Calculations on B diffusion along the Σ19 (116)[1-10] symmetric tilt grain boundary in bcc Mo with DFT-PBEsol (remark: the same calculation in r2SCAN missed its lab check) yield a segregation energy relative to the most stable site in bulk Mo (negative = favourable) of -3.40 eV.
Calculations on Cl diffusion along the coincidence interface of Mo(110) with Si-terminated 3C-SiC(111) (matched at 6:5 surface cells, rotated by 19.5°, SiC strained by 2.3% and 0.2%) with DFT-r2SCAN (remark: this method missed its lab check; an idealized interface) yield a segregation energy relative to the most stable site in bulk Mo (negative = favourable) of -2.62 eV.
With DFT-r2SCAN, we obtain for Ti diffusion along the coincidence interface of Mo(001) with TiN(001) (matched at 8:9 surface cells, rotated by 45°, TiN strained by -0.7% and -0.7%) (remark: this method missed its lab check; an idealized interface) a segregation energy relative to the most stable site in bulk Mo (negative = favourable) of -0.25 eV.